Calculations on HgHfCl6 in #148 with DD-RSH-CAM with spin-orbit coupling yield a computed bandgap energy of 4.64 eV.

Calculations on Ba4Cu3ZrO9 in #223 with a study of an altermagnet's splitting in HSE06 (with r2SCAN's k-mesh correction) (remark: from a coarse k-mesh) yield an average altermagnetic splitting ⟨ΔE⟩ from HSE06 of 0.021 eV.

With GGA-PBE, we obtain for Tm3NiGe4 in P-62c a density of 8.77 g/cc, a decomposition energy (negative if stable) of 64 meV/atom and a N(EF) of 0.43 per eV per atom.

With r2SCAN+rVV10, we obtain for SrCr2O4 in P21/m a density of 4.91 g/cc and a cohesive energy of the solid of 5.70 eV/atom.

With r2SCAN meta-GGA, we obtain for potassium tetrafluorocuprate(II) in #14 (remark: the magnetic order is undecided) a max. atomic moment of 0.75 Bohr magnetons, a magnetization of 0.10 T and a ferromagnetic stabilization energy relative to the lowest competing magnetic order of 0.0 meV per magnetic atom.

Calculations on KCuS in #62 with r2SCAN meta-GGA yield a ΔHf of -0.86 eV/atom.

Measurements on LiInTe2 (I-42d) find a density of 4.87 g/cm³ (tetragonal). With r2SCAN+rVV10, we obtain for chalcopyrite lithium indium telluride a density of 4.79 g/cc, a decomposition energy (negative if stable) of -46 meV/atom and a cohesive energy of the solid of 3.07 eV/atom.

Calculations on K2MnIrO6 in #225 with GGA-PBE yield a max. atomic moment of 2.30 Bohr magnetons, a magnetization of 0.08 T, a magnitude of the spin polarisation of the Fermi-level density of states of 13 % and a ferromagnetic stabilization energy relative to the lowest competing magnetic order of 37 meV per magnetic atom.

Calculations on Ta3Mn5Sn2 in #166 with r2SCAN meta-GGA yield a ΔHf of -0.04 eV/atom.

Experimentally, CaNiBN (P4/nmm) has a density of 4.309 g/cm³ (tetragonal, from X-ray cell). With r2SCAN meta-GGA, we obtain for CaNiBN in #129 a density of 4.40 g/cc, a decomposition energy (negative if stable) of -63 meV/atom, a cohesive energy of the solid of 5.41 eV/atom and a N(EF) of 0.12 per eV per atom.

With r2SCAN+U+rVV10, we obtain for Li5Lu3V2O10 in #2 a max. atomic moment of 1.49 Bohr magnetons, a magnetization of 0.00 T and a ferromagnetic stabilization energy relative to the lowest competing magnetic order of -28 meV per magnetic atom.

With GGA-PBE, we obtain for AgYTe2 in P-421m a computed bandgap energy of 0.89 eV.